Crystal  Theory  Result
film of orthorhombic BaB$_2$Se$_6$ (001) on cubic Si (111), coincidence cell 4  r2SCAN+rVV10  shortest distance across 2.28 Å
film of hexagonal PrBr$_3$ (10$\bar{1}$0) on cubic GaAs (111)A, coincidence cell 2  r2SCAN+rVV10  shortest distance across 2.37 Å
film of tetragonal Ca$_4$As$_2$O (001) on trigonal SiO$_2$ (01$\bar{1}$1)  r2SCAN+rVV10  shortest distance across 2.09 Å
film of trigonal Ta$_2$C (0001) on rhombohedral B$_6$P (01$\bar{1}$2)  r2SCAN+rVV10  shortest distance across 2.34 Å; interface dipole 0.558 eV
Fm-3m TiN(100) on I41/amd BaCu2O2(101), fit 2  r2SCAN+rVV10  shortest distance across 1.81 Å; interface dipole 1.62 eV
film of face-centered cubic Pt (100) on t-ZrO$_2$ (001), coincidence cell 2  r2SCAN+rVV10  shortest distance across 2.01 Å; interface dipole 0.539 eV
film of trigonal Ag$_2$F (01$\bar{1}$1) on monoclinic Zn$_2$V$_2$O$_7$ (110)  r2SCAN+rVV10  shortest distance across 2.02 Å; interface dipole -0.794 eV
film of hexagonal C (0001) on m-LaVO$_4$ (011)  r2SCAN+rVV10  shortest distance across 2.82 Å; interface dipole -0.265 eV
film of ε-Cu$_{15}$Si$_4$ (110) on α-GaF$_3$ (10$\bar{1}$4)  r2SCAN+rVV10  shortest distance across 1.99 Å; interface dipole -2.38 eV
Fm-3m Cu(100) on P41212 TeO2(101), fit 2  r2SCAN+rVV10  shortest distance across 2.00 Å; interface dipole 0.201 eV
film of 3C-Ag (111) on tetragonal Ga$_2$Te$_5$ (100), coincidence cell 3  r2SCAN+rVV10  shortest distance across 2.70 Å; interface dipole -1.17 eV
film of cubic ZnAl$_2$O$_4$ (100) on cubic InP (100), coincidence cell 2  r2SCAN+rVV10  shortest distance across 2.15 Å
film of CuAu-type NbIr (101) on orthorhombic Sr$_2$Sn (100)  r2SCAN+rVV10  shortest distance across 3.06 Å; interface dipole 1.98 eV
film of body-centered cubic V (100) on cubic CsPbF$_3$ (100)  r2SCAN+rVV10  shortest distance across 1.92 Å; interface dipole 0.399 eV
film of NaCl-type PaN (110) on tetragonal CdZnTe$_2$ (112) [zincblende (110)]  r2SCAN+rVV10  shortest distance across 2.61 Å; interface dipole -1.61 eV
film of hexagonal NbAu$_2$ (11$\bar{2}$0) on cubic BaSnO$_3$ (100)  r2SCAN+rVV10  shortest distance across 1.87 Å; interface dipole 0.818 eV